- 4H-silicon carbide, Ge-B pair (GeSi–BC), 4H polytype, charge +1, spin 1, on the hexagonal site of Si and the quasi-cubic site of C, about C1 symmetry, nucleus: Si with 3 C at 1.88 to 1.89 Å and 1 B at 1.93 Å, 1.93 Å from the atom with the most spin: r2SCAN on HSE06 geometries (remark: the ground state is unsure) net spin on the atom (in its Voronoi cell) 0.000 electrons
- zinc-blende SiGe, Ni dopant on a Si site (NiSi), an ordered alloy, charge -1, spin 1/2, about Cs symmetry, nucleus: Si with 4 Ge at 2.39 to 2.41 Å, 3.94 Å from the atom with the most spin, mean of 2 alike: DD-PBE0 on HSE06 geometries (remark: not the lowest state that a search found; not HSE06's ground state) net spin on the atom (in its Voronoi cell) 0.040 electrons
- diamond (carbon), substitutional Ag impurity (AgC), charge -2, spin 1/2, about Cs symmetry, nucleus: C with 4 C at 1.52 to 1.55 Å, 5.34 Å from the atom with the most spin, mean of 2 alike: r2SCAN on HSE06 geometries net spin on the atom (in its Voronoi cell) 0.015 electrons
- rutile stannic oxide [P4_2/mnm], N-N pair (NO–NO), charge +1, spin 1/2, about C1 symmetry, nucleus: Sn with 5 O at 2.05 to 2.07 Å and 1 N at 2.23 Å, 3.24 Å from the atom with the most spin: PBEsol on HSE06 geometries (remark: this charge is never the stable one) net spin on the atom (in its Voronoi cell) 0.031 electrons
- zinc-blende InP [F-43m], Sn on In's site next to a vacancy of P, charge +1, spin 1/2, about Cs symmetry, nucleus: In with 4 P at 2.55 to 2.57 Å, 7.22 Å from the atom with the most spin: r2SCAN on HSE06 geometries (remark: this charge is never the stable one) net spin on the atom (in its Voronoi cell) 0.007 electrons
- zinc-blende gallium(III) arsenide, Zn-Si pair (ZnGa–SiAs), charge -1, spin 1/2, about C3v symmetry, nucleus: As with 4 Ga at 2.45 to 2.48 Å, 3.95 Å from the atom with the most spin, mean of 3 alike: r2SCAN on HSE06 geometries net spin on the atom (in its Voronoi cell) 0.042 electrons
- c-silicon, Sn-S pair (SnSi–SSi), charge +1, spin 1/2, about C3v symmetry, nucleus: Si with 4 Si at 2.35 to 2.36 Å, 3.86 Å from the atom with the most spin, mean of 3 alike: DD-PBE0 on HSE06 geometries (remark: probably depends on the cell's size) net spin on the atom (in its Voronoi cell) 0.006 electrons
- rutile titania [P4_2/mnm], F-Al pair (FO–AlTi), charge +1, spin 1/2, about C1 symmetry, nucleus: Al with 5 O at 1.85 to 1.94 Å and 1 F at 1.92 Å, part of the defect, 1.94 Å from the atom with the most spin: HSE06 hybrid DFT net spin on the atom (in its Voronoi cell) -0.006 electrons, net s spin on the atom (in its PAW sphere) -0.002 electrons, net p spin on the atom (in its PAW sphere) -0.004 electrons, net d spin on the atom (in its PAW sphere) -0.001 electrons